DFT results

A neutral He interstitial in Si6Ge5C [Cm] (36-atom cell, from the pure elements) was studied in PET-OMat-S (machine-learned potential), where its defect formation energy equals 1.06 eV.

Within LDA, Ni4Al2BiSb [Pm] is found to have a volumetric mass density of 8.909 g/cm3, a mean nearest-neighbour distance of 2.450 Å, a Bi–neighbour distance averaged over the 15 closest atoms of 3.004 Å and a Sb–neighbour distance averaged over the 15 closest atoms of 2.982 Å.

A 2D sheet of VSn2PtS8 [No. 3] (layer number N = 1) was studied in vdW-DF2 (remark: doubtful: the cell's symmetry or starting geometry may have kept it from a lower structure), where its WF equals 6.32 eV.

Within PBEsol+D3(BJ), the (010) surface plane of sinoite (Si2N2O) (slab thickness = 8.3 Å) (remark: doubtful: it includes the strain energy of another functional's geometry) is found to have a surface energy of 2.55 J m-2.

Within LDA, Ga_Si in CrSiTe3 [No. 148] (1-in-6 replacement) (remark: doubtful: the moment doesn't fit the electron count, so bands are partly filled on this k-mesh) is found to have a total magnetic moment per cell of 18.12 μ_B and a largest local magnetic moment (spin contribution) of 3.469 μ_B.

Within PBE+D3(BJ), neutral Zn_Mg in Mg2ZnO3 [No. 12] (biaxially strained by -1% in the (11-20) plane ({110} in cubic notation), cell of 24 atoms, elemental reference states) (remark: doubtful: it includes the strain energy of another functional's geometry) is found to have a defect formation energy of 3.03 eV.

The (100) surface plane of Fe2CoNi [No. 44] (slab thickness = 6.2 Å) was studied in GGA-PBE, where its N(E) within ~0.2 eV of EF equals 0.910 states/eV per atom, its spin polarisation in the vicinity of the Fermi level equals -64.85 % and its largest local magnetic moment (spin contribution) equals 2.908 μ_B.

Within vdW-DF-cx, the (11-20) surface plane of RuCoNi [No. 156] (slab thickness = 3.8 Å) is found to have a net spin moment of 0.78 μB/atom.

TaNbTiVSe8 [P-1] was studied in PET-OMat-S (machine-learned potential), where its volume per atom equals 21.9 Å^3/atom.

Within r²SCAN, neutral In_Ga in In3GaP4 [No. 8] (supercell of 32 atoms) is found to have an average outward breathing displacement of the defect's nearest neighbours of 0.126 Å and a max. displacement of host atoms of 0.147 Å.

Within GGA-PBE, HfTeH2 [No. 123] is found to have a volume per atom of 21.0 Å^3/atom.

Al_Ge (site 2 of 3) in SnGe3Si2N8 [No. 6] (1-in-6 replacement) was studied in PW91 (remark: doubtful: the moment doesn't fit the electron count, so bands are partly filled on this k-mesh), where its total magnetic moment per cell equals 0.519 μ_B and its largest local magnetic moment (spin contribution) equals 0.175 μ_B.

Within GGA-PBEsol, the (11-20) surface plane of GaAl4As4Sb [No. 160] (slab thickness = 8.2 Å) is found to have a surface energy of 0.70 J m-2.

Within r²SCAN, the (11-20) surface of AgInSn [P3m1] (6.9 Å film) is found to have a surface energy of 0.41 J m-2.

Neutral V_Si (site 3 of 4) in SiGe [No. 6] (supercell of 32 atoms) was studied in GGA-PBEsol, where its average outward breathing displacement of the defect's nearest neighbours equals -0.538 Å and its max. displacement of host atoms equals 2.019 Å.

Neutral V_Se in Pb3S2Se [No. 164] (36 atoms per supercell, pure elements as reference) was studied in GGA-PBE (remark: doubtful: it includes the strain energy of another functional's geometry), where its defect formation energy equals 1.84 eV.